{"compound": "grain boundary diffusion of C along the Σ5 (210)[001] symmetric tilt grain boundary in fcc Au", "method": "r2SCAN", "remark": "this method missed its lab check", "segregation energy from its most stable site in bulk Au (negative if bound) [eV]": -0.68}